Within PBEsol+DMFT, C15 TaV2 in Fd-3m is found to have a max. long-lived d moment (PM state) of 0.219 μ_B and a maximum instantaneous local moment of a d shell of 1.870 μ_B.
Within DFT (PBEsol), neutral carbon at an interstitial site in Pd7Au6Sn3 in P4/mmm, #123 (32 atoms per supercell) is found to have a density of states within about 0.4 eV of the Fermi energy of 0.360 states/eV per atom.